Task: estimate the r²SCAN+rVV10 result for monolayer H-MoTe2 on a polar monolayer of α-In2Se3 (2×2 on √3×√3 cells, rotated by 30°, the polar layer strained to fit) (remark: not checked against measurements).
Answer: magnitude of the electrostatic potential step across a lone α-In2Se3 layer on this lattice 1.337 V